Computed values

Formula, Space group, System, Theory, Result
CaCu2O4, I41/a, "(110) surface, ending in half a plane of Ca over O, from the bulk band edges", DFT-HSE06, IP 6.88 eV
Ca2Ni3O8, "C2/m, no. 12", "(110) surface plane, outermost layer O, subsurface O and Ca, from the bulk band edges", DFT-HSE06, electron affinity χ 4.17 eV